formula	space group	case	functional	remark	result
Rh	Fm-3m	P trapped at a vacancy, P next to 12 Rh, including the vacancy's formation, P taken from P2 gas	RPBE on rescaled r²SCAN geometries	not checked against measurements	solution energy (without zero-point energy) -0.86 eV
CHCHCHCHC adsorbed on θ-CuAl<sub>2</sub>(001) with Al termination	-	-	RPBE//rev-vdW-DF2	the same calculation in rev-vdW-DF2 missed its lab check	formation energy (against CH4(g) and H2(g)) 7.09 eV
monoclinic hafnium(IV) oxide	P2<sub>1</sub>/c	C incorporated on the O sublattice next to C incorporated on the O sublattice (C<sub>O</sub>–C<sub>O</sub>), charge -2, on the O site with 4 Hf at 2.14 to 2.25 Å and the O site with 3 Hf at 2.04 to 2.14 Å, atom: C with 1 C at 1.55 Å and 4 Hf at 2.10 to 2.72 Å, part of the defect	PBEsol ΔSCF on r²SCAN geometries	such values missed their lab check	core-level C 1s binding-energy shift (relative to interstitial C at charge +4) -10.12 eV
dissociation of adsorbed H<sub>2</sub> into 2 H adatoms on Mo(110) with C<sub>6</sub>H<sub>6</sub> preadsorbed at 1.1 nm⁻²	-	1.75 nm² cell	rev-vdW-DF2	not checked against measurements	reaction energy (each species adsorbed separately) -1.06 eV
free-standing ZrO<sub>2</sub> slab (parent phase: tetragonal P42/nmc, orientation: (112), cation layers: 8)	-	indexed on a 3.6 × 3.6 × 5.2 Å cell, with 4 H2O taken up on each face per 37 Å² cell	one-shot HSE06 on r²SCAN+rVV10 orbitals and geometries	not checked against measurements; it may have no barrier to the lower form; sensitive to the arrangement of H; only metastable; the k-mesh can miss a band edge	electron affinity (from the bulk band edge, mean of both faces) 1.29 eV
germanium-doped Hf<sub>0.5</sub>Zr<sub>0.5</sub>O<sub>2</sub> in the polar Pca2_1 phase, Ge on 6.25% of cation sites	-	(001) film at -3% biaxial strain, one quasi-random Hf15Zr15Ge2O64 cell	LDA	not checked against measurements	lattice constant a 5.058 Å; lattice constant b 4.827 Å; lattice constant c 5.119 Å
ordered Hf<sub>0.5</sub>Zr<sub>0.5</sub>O<sub>2</sub>	P-1	Mg incorporated on the Hf sublattice (Mg<sub>Hf</sub>), an ordered alloy, in the growth that favours it most, with chemical potentials relative to the elements of -4.85 eV for Mg and -9.21 eV for Hf	r²SCAN with HSE06 band edges	not checked against measurements	formation energy with Fermi level at valence band top (charge 0) 3.33 eV; formation energy with Fermi level at valence band top (charge -2) 5.67 eV; formation energy with Fermi level in mid gap 0.29 eV
gas-phase dissociative ionization e⁻ + IrCp(C4H6) → Ir(C4H6)⁺ + Cp + 2 e⁻	-	ligand: butadiene	r²SCAN-D4//ωB97X-D3(BJ)	not checked against measurements	thermochemical threshold energy at 0 K 11.64 eV